Relaxed structures from a DFT study of these cases:
- a 2-atom Ru cluster on hydroxylated monoclinic HfO2(-111), with 2.3 terminal OH and 2.3 bridging OH per nm²
- a single Ru adatom on hydroxylated monoclinic HfO2(-111), with 2.3 terminal OH and 2.3 bridging OH per nm²
- a 3-atom Ru cluster on hydroxylated monoclinic HfO2(-111), with 2.3 terminal OH and 2.3 bridging OH per nm²
- a 4-atom Ru cluster on hydroxylated monoclinic HfO2(-111), with 2.3 terminal OH and 2.3 bridging OH per nm²
- a 5-atom Ru cluster on hydroxylated monoclinic HfO2(-111), with 2.3 terminal OH and 2.3 bridging OH per nm²
- a 6-atom Ru cluster on hydroxylated monoclinic HfO2(-111), with 2.3 terminal OH and 2.3 bridging OH per nm²

They can include metastable forms and reference structures, such as a clean host or a free molecule. Learned potentials proposed many of the starting structures, and made any amorphous part.

A slab (H12Hf36O78Ru3, net moment 2 μB), relaxed in r2SCAN+rVV10 with the first 45 atoms held:
129
Lattice="11.8704 0 0 -4.9449 11.0328 0 0 0 29.8" pbc="T T F"
H 5.752 0.768 2.002
H 0.146 4.445 2.002
H 6.412 8.123 2.002
O 6.536 0.736 2.554
O 0.931 4.414 2.554
O 7.197 8.091 2.554
H 7.313 2.318 2.788
H 1.708 5.995 2.788
H -3.897 9.673 2.788
O 7.826 3.063 3.194
O 2.221 6.74 3.194
O -3.384 10.418 3.194
O 10.59 0.437 3.717
O 4.985 4.115 3.717
O -0.62 7.792 3.717
O 4.18 0.523 3.891
O -1.425 4.201 3.891
O 4.84 7.878 3.891
O 1.743 1.993 4.308
Hf 9.5 2.306 4.263
O 8.008 5.67 4.308
Hf 3.895 5.984 4.263
O 2.403 9.348 4.308
Hf -1.71 9.662 4.263
Hf 6.26 0.164 4.484
O 8.253 0.694 4.527
Hf 3.756 2.563 4.467
Hf 0.655 3.842 4.484
O 2.648 4.372 4.527
Hf -1.849 6.241 4.467
Hf 6.92 7.519 4.484
O -2.957 8.05 4.527
Hf 4.416 9.918 4.467
Hf 0.508 0.409 4.787
Hf 6.773 4.087 4.787
Hf 1.168 7.764 4.787
O 5.818 2.115 5.187
O 0.212 5.793 5.187
O 6.478 9.47 5.187
O -0.556 2.245 5.378
O 5.71 5.923 5.378
O 0.105 9.6 5.378
O 8.502 3.201 5.728
O 2.897 6.879 5.728
O -2.708 10.556 5.728
O 3.704 2.784 6.431
O -1.892 6.458 6.425
O 4.348 10.115 6.438
O 6.617 0.158 6.8
O 1.017 3.817 6.795
O 7.259 7.516 6.779
O 0.203 0.299 6.941
O 6.454 3.973 6.949
O 0.873 7.659 6.938
Hf 5.494 1.982 7.304
Hf -0.109 5.647 7.292
Hf 6.144 9.34 7.29
Hf 0.389 9.638 7.537
O 4.219 0.406 7.585
Hf -0.277 2.279 7.573
O -1.371 4.087 7.59
Hf 6.009 5.962 7.584
O 9.616 1.678 7.657
Hf 8.51 3.49 7.733
O 4.039 5.354 7.748
O 4.881 7.767 7.659
O -1.583 9.042 7.672
Hf 2.904 7.168 7.75
Hf -2.703 10.854 7.752
Hf 8.35 0.14 8.008
Hf 2.758 3.777 7.993
Hf -2.848 7.487 7.952
O 8.065 5.482 8.264
O 1.759 1.793 8.366
O 2.425 9.15 8.366
O 7.237 1.974 8.542
O 1.635 5.625 8.505
O -3.982 9.306 8.504
O -1.043 6.693 8.828
O 5.201 10.373 8.841
O 4.482 2.889 8.851
O -0.313 2.479 9.616
O 6.115 6.317 9.628
O 0.364 9.913 9.577
O 8.908 3.581 9.853
O 3.163 7.2 9.944
O -2.418 10.858 9.914
O 8.002 0.022 10.101
O 2.418 3.648 10.114
O -3.154 7.336 10.053
Hf 7.897 5.362 10.422
Hf 1.423 1.654 10.511
Hf 2.117 9.075 10.498
O 6.425 3.82 10.568
O -0.007 5.072 10.743
O 6.252 8.755 10.738
Hf 4.426 3.13 10.831
Hf 1.955 5.587 10.816
Hf -1.05 6.965 10.785
Hf -3.633 9.258 10.815
Hf 5.147 10.597 10.793
O 5.63 1.385 10.902
Hf 7.626 2.014 10.893
Hf 4.947 7.258 10.986
O 0.919 7.462 11.011
O 0.25 0.064 11.053
Hf -1.288 3.475 11.144
Hf -0.622 10.817 11.054
O 9.676 1.516 11.373
O 4.116 5.23 11.407
O -1.565 8.938 11.439
O 3.9 9.084 11.546
O 3.22 1.596 11.59
O -2.241 5.527 11.661
O 0.432 2.699 12.122
O 1.026 9.988 12.114
Ru 6.075 4.798 12.305
H 0.958 3.425 12.538
H 1.568 10.676 12.564
O 1.74 5.02 12.746
O 7.909 8.534 12.7
O 5.78 6.764 12.839
O 7.451 1.031 12.884
Ru 8.542 4.304 13.01
H 6.578 7.334 13.006
H 8.341 0.895 13.238
H 2.517 5.022 13.311
H -3.189 8.452 13.266
Ru 6.862 2.884 13.49

A slab (H12Hf36O78Ru3, net moment 6 μB), relaxed in PBEsol with the first 45 atoms held:
129
Lattice="11.8704 0 0 -4.9449 11.0328 0 0 0 29.8" pbc="T T F"
H 5.752 0.768 2.002
H 0.146 4.445 2.002
H 6.412 8.123 2.002
O 6.536 0.736 2.554
O 0.931 4.414 2.554
O 7.197 8.091 2.554
H 7.313 2.318 2.788
H 1.708 5.995 2.788
H -3.897 9.673 2.788
O 7.826 3.063 3.194
O 2.221 6.74 3.194
O -3.384 10.418 3.194
O 10.59 0.437 3.717
O 4.985 4.115 3.717
O -0.62 7.792 3.717
O 4.18 0.523 3.891
O -1.425 4.201 3.891
O 4.84 7.878 3.891
O 1.743 1.993 4.308
Hf 9.5 2.306 4.263
O 8.008 5.67 4.308
Hf 3.895 5.984 4.263
O 2.403 9.348 4.308
Hf -1.71 9.662 4.263
Hf 6.26 0.164 4.484
O 8.253 0.694 4.527
Hf 3.756 2.563 4.467
Hf 0.655 3.842 4.484
O 2.648 4.372 4.527
Hf -1.849 6.241 4.467
Hf 6.92 7.519 4.484
O -2.957 8.05 4.527
Hf 4.416 9.918 4.467
Hf 0.508 0.409 4.787
Hf 6.773 4.087 4.787
Hf 1.168 7.764 4.787
O 5.818 2.115 5.187
O 0.212 5.793 5.187
O 6.478 9.47 5.187
O -0.556 2.245 5.378
O 5.71 5.923 5.378
O 0.105 9.6 5.378
O 8.502 3.201 5.728
O 2.897 6.879 5.728
O -2.708 10.556 5.728
O 3.708 2.774 6.432
O -1.91 6.434 6.431
O 4.357 10.129 6.434
O 6.62 0.159 6.797
O 1.002 3.829 6.801
O 7.269 7.507 6.781
O 0.205 0.304 6.941
O 6.473 3.974 6.938
O 0.87 7.655 6.934
Hf 5.495 1.976 7.288
Hf -0.12 5.651 7.29
Hf 6.149 9.33 7.283
Hf 5.999 5.956 7.544
Hf 0.394 9.637 7.54
O 4.225 0.414 7.601
Hf -0.271 2.28 7.598
O -1.38 4.088 7.633
O 4.881 7.763 7.605
O 9.618 1.684 7.696
O 4.02 5.355 7.687
Hf 2.905 7.169 7.747
O -1.582 9.045 7.673
Hf -2.705 10.855 7.744
Hf 8.513 3.504 7.759
Hf 8.362 0.123 8.001
Hf 2.751 3.792 7.985
Hf -2.849 7.487 7.973
O 1.783 1.798 8.343
O 8.018 5.48 8.353
O 2.424 9.145 8.353
O 7.237 1.966 8.538
O 1.626 5.631 8.514
O -3.979 9.315 8.494
O 4.542 2.976 8.843
O -1.049 6.702 8.828
O 5.2 10.335 8.839
O -0.285 2.464 9.63
O 5.971 6.211 9.582
O 0.386 9.92 9.572
O 8.82 3.566 9.935
O 3.193 7.193 9.915
O -2.404 10.87 9.912
O -3.175 7.365 10.041
O 2.421 3.664 10.076
O 3.071 11.009 10.091
Hf 1.444 1.648 10.497
Hf 7.71 5.367 10.513
Hf 2.139 9.037 10.492
O 5.625 1.415 10.828
Hf 7.617 1.98 10.791
Hf 4.473 3.208 10.794
O -0.039 5.12 10.77
Hf 1.962 5.616 10.767
Hf -1.108 6.946 10.789
O 6.267 8.709 10.754
Hf -3.614 9.276 10.796
Hf 5.155 10.496 10.803
O 0.247 0.053 11.034
O 6.476 3.786 10.982
O 0.909 7.47 11.002
Hf -0.597 10.838 11.031
Hf 4.997 7.119 11.057
Hf -1.282 3.523 11.161
O 9.646 1.403 11.435
O 4.021 5.245 11.43
O -1.546 8.956 11.427
O 3.281 1.652 11.545
O -2.406 5.533 11.613
O 3.919 8.981 11.57
O 0.619 2.702 12.132
O 6.677 6.392 12.115
O 1.086 10.057 12.101
H 1.203 3.524 12.358
H 7.216 7.199 12.469
H 1.646 10.76 12.518
O 1.687 4.946 12.728
O 7.979 8.564 12.7
O 7.401 1.424 12.854
Ru 9.172 2.563 13.203
H 2.528 4.919 13.217
H -3.081 8.504 13.233
H 6.648 1.791 13.346
Ru -0.692 3.697 13.734
Ru 9.144 4.877 13.761

A slab (H12Hf36O78Ru3, net moment 6 μB), relaxed in rev-vdW-DF2 with the first 45 atoms held:
129
Lattice="11.8704 0 0 -4.9449 11.0328 0 0 0 29.8" pbc="T T F"
H 5.752 0.768 2.002
H 0.146 4.445 2.002
H 6.412 8.123 2.002
O 6.536 0.736 2.554
O 0.931 4.414 2.554
O 7.197 8.091 2.554
H 7.313 2.318 2.788
H 1.708 5.995 2.788
H -3.897 9.673 2.788
O 7.826 3.063 3.194
O 2.221 6.74 3.194
O -3.384 10.418 3.194
O 10.59 0.437 3.717
O 4.985 4.115 3.717
O -0.62 7.792 3.717
O 4.18 0.523 3.891
O -1.425 4.201 3.891
O 4.84 7.878 3.891
O 1.743 1.993 4.308
Hf 9.5 2.306 4.263
O 8.008 5.67 4.308
Hf 3.895 5.984 4.263
O 2.403 9.348 4.308
Hf -1.71 9.662 4.263
Hf 6.26 0.164 4.484
O 8.253 0.694 4.527
Hf 3.756 2.563 4.467
Hf 0.655 3.842 4.484
O 2.648 4.372 4.527
Hf -1.849 6.241 4.467
Hf 6.92 7.519 4.484
O -2.957 8.05 4.527
Hf 4.416 9.918 4.467
Hf 0.508 0.409 4.787
Hf 6.773 4.087 4.787
Hf 1.168 7.764 4.787
O 5.818 2.115 5.187
O 0.212 5.793 5.187
O 6.478 9.47 5.187
O -0.556 2.245 5.378
O 5.71 5.923 5.378
O 0.105 9.6 5.378
O 8.502 3.201 5.728
O 2.897 6.879 5.728
O -2.708 10.556 5.728
O 3.701 2.768 6.448
O -1.916 6.429 6.447
O 4.35 10.122 6.45
O 6.622 0.155 6.812
O 1.005 3.825 6.816
O 7.272 7.502 6.797
O 0.2 0.299 6.959
O 6.47 3.969 6.958
O 0.866 7.649 6.953
Hf 5.495 1.978 7.311
Hf -0.118 5.653 7.312
Hf 6.15 9.333 7.305
O 4.226 0.411 7.636
Hf -0.273 2.275 7.627
Hf 5.997 5.952 7.571
O 4.881 7.761 7.64
Hf 0.393 9.632 7.568
O 9.614 1.673 7.704
O -1.381 4.086 7.666
O 4.016 5.346 7.694
O -1.584 9.035 7.681
Hf 8.513 3.493 7.778
Hf 2.903 7.16 7.766
Hf -2.707 10.845 7.762
Hf 8.359 0.108 8.032
Hf 2.747 3.781 8.017
Hf -2.853 7.476 8.005
O 1.784 1.791 8.374
O 8.023 5.472 8.387
O 2.427 9.139 8.386
O -3.984 9.309 8.527
O 7.232 1.956 8.576
O 1.621 5.623 8.552
O 4.549 2.981 8.886
O -1.044 6.699 8.87
O 5.205 10.334 8.882
O 5.958 6.183 9.626
O 0.376 9.887 9.618
O -0.298 2.445 9.673
O -2.402 10.857 9.949
O 8.821 3.546 9.979
O 3.196 7.181 9.955
O 2.415 3.649 10.129
O -3.185 7.355 10.091
O 3.071 10.995 10.144
Hf 1.446 1.635 10.537
Hf 2.139 9.022 10.544
Hf 7.716 5.353 10.555
O -0.037 5.092 10.808
Hf 1.956 5.598 10.843
Hf -1.111 6.928 10.845
O 6.262 8.687 10.795
O 5.622 1.391 10.858
Hf 7.614 1.961 10.854
Hf 4.474 3.195 10.853
Hf -3.619 9.262 10.868
Hf 5.155 10.488 10.861
O 0.244 0.043 11.091
O 6.479 3.772 11.058
Hf 4.987 7.102 11.115
O 0.91 7.453 11.07
Hf -0.603 10.819 11.092
Hf -1.29 3.506 11.238
O 9.648 1.398 11.515
O 4.016 5.228 11.505
O -1.548 8.937 11.493
O 3.277 1.635 11.624
O 3.913 8.967 11.65
O -2.406 5.506 11.662
O 0.61 2.666 12.192
O 6.673 6.362 12.19
O 1.082 10.032 12.175
H 1.206 3.447 12.437
H 7.194 7.148 12.564
H 1.642 10.71 12.621
O 1.659 4.977 12.831
O 7.965 8.614 12.797
O 7.385 1.445 12.929
Ru 9.189 2.576 13.318
H 6.621 1.8 13.416
H 2.475 4.979 13.361
H -3.114 8.587 13.36
Ru -0.676 3.766 13.851
Ru 9.117 4.885 13.935

A slab (H12Hf36O78Ru3, net moment 6 μB), relaxed in PBEsol with the first 45 atoms held:
129
Lattice="11.8704 0 0 -4.9449 11.0328 0 0 0 29.8" pbc="T T F"
H 5.752 0.768 2.002
H 0.146 4.445 2.002
H 6.412 8.123 2.002
O 6.536 0.736 2.554
O 0.931 4.414 2.554
O 7.197 8.091 2.554
H 7.313 2.318 2.788
H 1.708 5.995 2.788
H -3.897 9.673 2.788
O 7.826 3.063 3.194
O 2.221 6.74 3.194
O -3.384 10.418 3.194
O 10.59 0.437 3.717
O 4.985 4.115 3.717
O -0.62 7.792 3.717
O 4.18 0.523 3.891
O -1.425 4.201 3.891
O 4.84 7.878 3.891
O 1.743 1.993 4.308
Hf 9.5 2.306 4.263
O 8.008 5.67 4.308
Hf 3.895 5.984 4.263
O 2.403 9.348 4.308
Hf -1.71 9.662 4.263
Hf 6.26 0.164 4.484
O 8.253 0.694 4.527
Hf 3.756 2.563 4.467
Hf 0.655 3.842 4.484
O 2.648 4.372 4.527
Hf -1.849 6.241 4.467
Hf 6.92 7.519 4.484
O -2.957 8.05 4.527
Hf 4.416 9.918 4.467
Hf 0.508 0.409 4.787
Hf 6.773 4.087 4.787
Hf 1.168 7.764 4.787
O 5.818 2.115 5.187
O 0.212 5.793 5.187
O 6.478 9.47 5.187
O -0.556 2.245 5.378
O 5.71 5.923 5.378
O 0.105 9.6 5.378
O 8.502 3.201 5.728
O 2.897 6.879 5.728
O -2.708 10.556 5.728
O 3.709 2.778 6.433
O -1.908 6.44 6.43
O 4.357 10.128 6.434
O 6.62 0.165 6.8
O 1.005 3.824 6.793
O 7.27 7.506 6.78
O 0.205 0.303 6.941
O 6.474 3.973 6.94
O 0.869 7.656 6.934
Hf 5.491 1.98 7.29
Hf -0.114 5.649 7.285
Hf 6.15 9.328 7.281
Hf 5.999 5.957 7.541
Hf 0.395 9.64 7.538
O 4.222 0.416 7.593
Hf -0.271 2.28 7.588
O -1.382 4.09 7.616
O 4.881 7.763 7.607
O 9.614 1.685 7.694
O 4.023 5.354 7.69
O -1.579 9.046 7.683
Hf -2.706 10.859 7.749
Hf 8.517 3.503 7.758
Hf 2.902 7.164 7.753
Hf 8.362 0.122 8
Hf 2.748 3.795 7.988
Hf -2.847 7.485 7.972
O 1.773 1.803 8.349
O 8.023 5.479 8.353
O 2.425 9.146 8.351
O 1.622 5.625 8.503
O -3.977 9.313 8.492
O 7.236 1.968 8.553
O -1.046 6.691 8.826
O 5.203 10.34 8.834
O 4.539 2.97 8.852
O -0.307 2.48 9.615
O 5.981 6.213 9.576
O 0.393 9.941 9.568
O 8.84 3.573 9.942
O 3.191 7.188 9.92
O -2.403 10.874 9.912
O -3.167 7.361 10.046
O 2.42 3.67 10.077
O 3.083 11.015 10.093
Hf 1.437 1.676 10.505
Hf 7.708 5.374 10.508
Hf 2.142 9.038 10.491
O 6.265 8.719 10.736
Hf 7.611 1.978 10.788
Hf 4.469 3.215 10.805
O -0.047 5.117 10.809
Hf 1.967 5.601 10.81
Hf -1.09 6.955 10.78
Hf -3.613 9.283 10.789
Hf 5.164 10.503 10.793
O 5.627 1.423 10.878
O 0.245 0.059 11.02
O 6.486 3.784 10.963
Hf 4.998 7.125 11.048
O 0.909 7.472 10.98
Hf -0.598 10.837 11.035
Hf -1.274 3.499 11.171
O 9.671 1.457 11.41
O 4.051 5.24 11.415
O -1.542 8.958 11.423
O 3.266 1.659 11.548
O -2.382 5.529 11.62
O 3.926 8.99 11.563
O 0.502 2.71 12.07
O 6.681 6.402 12.092
O 1.084 10.036 12.09
H 0.989 3.479 12.516
H 7.218 7.197 12.467
H 1.673 10.739 12.488
O 1.723 4.984 12.73
O 7.97 8.582 12.693
O 7.484 1.203 12.824
Ru 9.171 2.435 13.23
H -3.101 8.528 13.242
H 2.537 4.944 13.257
H 6.784 1.563 13.396
Ru 9.476 4.798 13.61
Ru 8.948 3.539 15.361

A slab (H12Hf36O78Ru3, net moment 6 μB), relaxed in rev-vdW-DF2 with the first 45 atoms held:
129
Lattice="11.8704 0 0 -4.9449 11.0328 0 0 0 29.8" pbc="T T F"
H 5.752 0.768 2.002
H 0.146 4.445 2.002
H 6.412 8.123 2.002
O 6.536 0.736 2.554
O 0.931 4.414 2.554
O 7.197 8.091 2.554
H 7.313 2.318 2.788
H 1.708 5.995 2.788
H -3.897 9.673 2.788
O 7.826 3.063 3.194
O 2.221 6.74 3.194
O -3.384 10.418 3.194
O 10.59 0.437 3.717
O 4.985 4.115 3.717
O -0.62 7.792 3.717
O 4.18 0.523 3.891
O -1.425 4.201 3.891
O 4.84 7.878 3.891
O 1.743 1.993 4.308
Hf 9.5 2.306 4.263
O 8.008 5.67 4.308
Hf 3.895 5.984 4.263
O 2.403 9.348 4.308
Hf -1.71 9.662 4.263
Hf 6.26 0.164 4.484
O 8.253 0.694 4.527
Hf 3.756 2.563 4.467
Hf 0.655 3.842 4.484
O 2.648 4.372 4.527
Hf -1.849 6.241 4.467
Hf 6.92 7.519 4.484
O -2.957 8.05 4.527
Hf 4.416 9.918 4.467
Hf 0.508 0.409 4.787
Hf 6.773 4.087 4.787
Hf 1.168 7.764 4.787
O 5.818 2.115 5.187
O 0.212 5.793 5.187
O 6.478 9.47 5.187
O -0.556 2.245 5.378
O 5.71 5.923 5.378
O 0.105 9.6 5.378
O 8.502 3.201 5.728
O 2.897 6.879 5.728
O -2.708 10.556 5.728
O -1.915 6.435 6.445
O 4.351 10.122 6.449
O 3.702 2.771 6.45
O 6.622 0.162 6.815
O 1.007 3.82 6.809
O 7.273 7.501 6.796
O 0.202 0.299 6.959
O 6.471 3.968 6.959
O 0.865 7.651 6.952
Hf 5.491 1.982 7.313
Hf -0.113 5.651 7.307
Hf 6.151 9.33 7.303
O 4.222 0.413 7.629
Hf -0.273 2.275 7.618
Hf 5.997 5.951 7.569
O 4.881 7.76 7.643
Hf 0.393 9.635 7.566
O 9.612 1.675 7.702
O -1.382 4.087 7.651
O 4.02 5.345 7.698
O -1.582 9.036 7.692
Hf 8.515 3.494 7.775
Hf 2.899 7.156 7.771
Hf -2.708 10.85 7.768
Hf 8.359 0.109 8.03
Hf 2.745 3.785 8.021
Hf -2.852 7.474 8.005
O 1.775 1.796 8.384
O 8.026 5.471 8.386
O 2.428 9.139 8.384
O 1.618 5.619 8.538
O -3.982 9.306 8.527
O 7.233 1.961 8.588
O 4.545 2.972 8.896
O -1.043 6.688 8.868
O 5.207 10.338 8.877
O 5.971 6.186 9.621
O 0.381 9.91 9.612
O -0.312 2.462 9.661
O 8.839 3.557 9.983
O 3.196 7.177 9.959
O -2.401 10.863 9.953
O 2.413 3.655 10.133
O -3.177 7.348 10.098
O 3.079 11 10.142
Hf 2.142 9.024 10.541
Hf 1.441 1.662 10.555
Hf 7.713 5.36 10.554
Hf 7.609 1.96 10.849
O -0.046 5.091 10.849
Hf -1.093 6.939 10.835
O 6.261 8.697 10.776
O 5.624 1.398 10.907
Hf 4.471 3.202 10.864
Hf 1.964 5.587 10.885
Hf -3.618 9.268 10.862
Hf 5.162 10.494 10.851
O 6.491 3.769 11.046
O 0.907 7.458 11.04
O 0.241 0.049 11.081
Hf 4.99 7.108 11.108
Hf -0.604 10.818 11.095
Hf -1.283 3.484 11.231
O 9.661 1.445 11.481
O 4.05 5.223 11.485
O -1.545 8.938 11.488
O 3.264 1.642 11.63
O 3.92 8.975 11.642
O -2.384 5.504 11.683
O 0.493 2.675 12.148
O 6.675 6.37 12.168
O 1.078 10.011 12.165
H 0.968 3.406 12.634
H 7.196 7.137 12.572
H 1.66 10.689 12.594
O 1.706 5.046 12.829
O 7.958 8.632 12.79
O 7.462 1.247 12.906
Ru 9.191 2.447 13.338
H 2.496 5.033 13.393
H -3.136 8.609 13.372
H 6.744 1.598 13.464
Ru 9.539 4.832 13.731
Ru 8.986 3.562 15.487

A slab (H12Hf36O78Ru4, net moment 2 μB), relaxed in r2SCAN+rVV10 with the first 45 atoms held:
130
Lattice="11.8704 0 0 -4.9449 11.0328 0 0 0 29.8" pbc="T T F"
H 5.752 0.768 2.002
H 0.146 4.445 2.002
H 6.412 8.123 2.002
O 6.536 0.736 2.554
O 0.931 4.414 2.554
O 7.197 8.091 2.554
H 7.313 2.318 2.788
H 1.708 5.995 2.788
H -3.897 9.673 2.788
O 7.826 3.063 3.194
O 2.221 6.74 3.194
O -3.384 10.418 3.194
O 10.59 0.437 3.717
O 4.985 4.115 3.717
O -0.62 7.792 3.717
O 4.18 0.523 3.891
O -1.425 4.201 3.891
O 4.84 7.878 3.891
O 1.743 1.993 4.308
Hf 9.5 2.306 4.263
O 8.008 5.67 4.308
Hf 3.895 5.984 4.263
O 2.403 9.348 4.308
Hf -1.71 9.662 4.263
Hf 6.26 0.164 4.484
O 8.253 0.694 4.527
Hf 3.756 2.563 4.467
Hf 0.655 3.842 4.484
O 2.648 4.372 4.527
Hf -1.849 6.241 4.467
Hf 6.92 7.519 4.484
O -2.957 8.05 4.527
Hf 4.416 9.918 4.467
Hf 0.508 0.409 4.787
Hf 6.773 4.087 4.787
Hf 1.168 7.764 4.787
O 5.818 2.115 5.187
O 0.212 5.793 5.187
O 6.478 9.47 5.187
O -0.556 2.245 5.378
O 5.71 5.923 5.378
O 0.105 9.6 5.378
O 8.502 3.201 5.728
O 2.897 6.879 5.728
O -2.708 10.556 5.728
O 3.71 2.785 6.426
O -1.913 6.472 6.448
O 4.376 10.126 6.435
O 6.618 0.154 6.783
O 0.998 3.85 6.79
O 7.294 7.513 6.817
O 6.469 3.977 6.941
O 0.865 7.659 6.948
O 0.202 0.284 6.953
Hf 5.496 1.983 7.293
Hf 6.171 9.321 7.295
Hf -0.16 5.691 7.35
Hf -0.27 2.293 7.537
Hf 6.008 5.969 7.545
Hf 0.385 9.64 7.544
O 4.211 0.426 7.575
O -1.397 4.081 7.583
O 4.89 7.764 7.586
O 9.629 1.665 7.694
O 4.027 5.362 7.682
Hf 2.917 7.173 7.736
O -1.584 9.053 7.715
Hf -2.7 10.859 7.739
Hf 8.512 3.489 7.752
Hf 8.364 0.108 7.977
Hf 2.748 3.8 7.956
Hf -2.791 7.439 8.087
O 1.758 1.829 8.302
O 2.45 9.148 8.327
O 8.01 5.464 8.365
O 7.233 1.949 8.513
O 1.637 5.638 8.519
O -3.967 9.295 8.575
O 4.53 2.992 8.845
O -1.098 6.625 8.918
O 5.19 10.272 8.871
O 0.487 10.053 9.54
O -0.284 2.569 9.569
O 5.979 6.26 9.602
O 8.819 3.53 9.909
O 3.239 7.217 9.892
O -2.43 11.003 9.874
O 2.408 3.679 10.064
O 3.098 11.025 10.083
O -3.23 7.27 10.218
Hf 2.151 9.053 10.439
Hf 1.459 1.72 10.457
Hf 7.717 5.344 10.497
Hf 1.94 5.628 10.708
O 5.598 1.422 10.759
Hf 7.585 1.929 10.801
Hf 4.48 3.236 10.8
O -0.047 5.05 10.79
O 0.927 7.48 10.799
Hf -3.595 9.336 10.751
Hf 5.148 10.573 10.819
O 0.2 0.134 10.854
O 6.486 3.767 10.973
O 6.3 8.761 11.021
O -1.513 9.028 10.966
Hf -0.637 10.9 10.969
Hf -1.266 3.442 11.079
Hf 4.989 7.152 11.073
Hf -1.1 6.969 11.156
O 9.653 1.554 11.432
O 3.992 5.271 11.418
O 3.255 1.715 11.559
O 3.89 9.014 11.57
O 9.351 5.089 11.79
O 0.417 2.635 12.12
O 6.6 6.261 12.156
O 0.96 9.99 12.175
H 0.94 3.334 12.561
H 1.489 10.739 12.575
O 7.277 1.245 12.708
H 7.19 6.784 12.727
O 1.734 5.048 12.779
O -3.436 9.765 12.806
H 2.587 5.028 13.229
H 8.057 1.211 13.269
H -4.035 10.33 13.302
Ru -0.123 8.355 13.425
Ru 0.123 6.133 13.627
Ru -2.346 8.135 13.557
Ru -2.126 5.87 13.652

A slab (H12Hf36O78Ru4, net moment 4 μB), relaxed in r2SCAN+rVV10 with the first 45 atoms held:
130
Lattice="11.8704 0 0 -4.9449 11.0328 0 0 0 29.8" pbc="T T F"
H 5.752 0.768 2.002
H 0.146 4.445 2.002
H 6.412 8.123 2.002
O 6.536 0.736 2.554
O 0.931 4.414 2.554
O 7.197 8.091 2.554
H 7.313 2.318 2.788
H 1.708 5.995 2.788
H -3.897 9.673 2.788
O 7.826 3.063 3.194
O 2.221 6.74 3.194
O -3.384 10.418 3.194
O 10.59 0.437 3.717
O 4.985 4.115 3.717
O -0.62 7.792 3.717
O 4.18 0.523 3.891
O -1.425 4.201 3.891
O 4.84 7.878 3.891
O 1.743 1.993 4.308
Hf 9.5 2.306 4.263
O 8.008 5.67 4.308
Hf 3.895 5.984 4.263
O 2.403 9.348 4.308
Hf -1.71 9.662 4.263
Hf 6.26 0.164 4.484
O 8.253 0.694 4.527
Hf 3.756 2.563 4.467
Hf 0.655 3.842 4.484
O 2.648 4.372 4.527
Hf -1.849 6.241 4.467
Hf 6.92 7.519 4.484
O -2.957 8.05 4.527
Hf 4.416 9.918 4.467
Hf 0.508 0.409 4.787
Hf 6.773 4.087 4.787
Hf 1.168 7.764 4.787
O 5.818 2.115 5.187
O 0.212 5.793 5.187
O 6.478 9.47 5.187
O -0.556 2.245 5.378
O 5.71 5.923 5.378
O 0.105 9.6 5.378
O 8.502 3.201 5.728
O 2.897 6.879 5.728
O -2.708 10.556 5.728
O 3.71 2.782 6.431
O -1.908 6.478 6.44
O 4.369 10.129 6.429
O 6.617 0.157 6.784
O 1.01 3.838 6.791
O 7.284 7.495 6.8
O 0.204 0.297 6.946
O 6.473 3.98 6.943
O 0.867 7.66 6.95
Hf 5.496 1.98 7.293
Hf -0.145 5.677 7.32
Hf 6.17 9.326 7.293
Hf -0.265 2.288 7.543
Hf 6.003 5.964 7.549
O 4.218 0.419 7.584
O -1.391 4.083 7.562
O 4.889 7.765 7.595
Hf 0.389 9.645 7.558
O 9.632 1.679 7.697
Hf 8.516 3.5 7.749
O 4.021 5.362 7.683
Hf 2.914 7.178 7.737
O -1.568 9.037 7.732
Hf -2.7 10.843 7.75
Hf 8.369 0.12 7.971
Hf 2.756 3.796 7.966
Hf -2.828 7.456 8.053
O 1.776 1.806 8.332
O 2.439 9.16 8.335
O 8.022 5.477 8.367
O 7.235 1.956 8.513
O 1.636 5.637 8.517
O -3.964 9.296 8.501
O 4.543 2.995 8.851
O -1.112 6.592 8.885
O 5.179 10.298 8.85
O -0.255 2.612 9.565
O 5.99 6.237 9.602
O 0.44 10.022 9.579
O 8.826 3.541 9.896
O 3.252 7.221 9.893
O -2.384 10.933 9.918
O 8.046 0.004 10.08
O 2.426 3.687 10.076
O -3.179 7.312 10.205
Hf 2.163 9.072 10.449
Hf 1.478 1.707 10.471
Hf 7.74 5.358 10.502
Hf 1.986 5.636 10.714
O 0.935 7.499 10.748
O 0.193 0.157 10.781
O 5.611 1.424 10.787
Hf 7.601 1.946 10.795
Hf 4.498 3.24 10.807
O -0.002 5.068 10.827
Hf -3.619 9.357 10.846
Hf 5.153 10.579 10.804
O 6.271 8.764 10.871
O 6.508 3.783 10.993
Hf -1.059 6.927 10.966
Hf -0.615 10.895 11.045
Hf -1.259 3.448 11.076
Hf 5.004 7.171 11.059
O -1.464 8.969 11.287
O 9.664 1.577 11.41
O 4.016 5.268 11.419
O 3.267 1.718 11.563
O 3.905 9.021 11.574
O 9.4 5.111 11.754
O 0.43 2.656 12.113
O 6.647 6.341 12.151
O 1.077 10.062 12.18
H 1.617 10.848 12.523
H 0.939 3.325 12.601
O 7.32 1.263 12.711
H 7.171 6.963 12.682
O 1.754 5.251 12.811
O -3.616 9.593 12.757
H 8.104 1.225 13.265
H 2.599 5.203 13.273
Ru -2.01 6.381 13.406
Ru 0.24 6.491 13.62
Ru -2.113 8.652 13.605
Ru 0.179 8.707 13.793
H -2.486 8.576 15.152
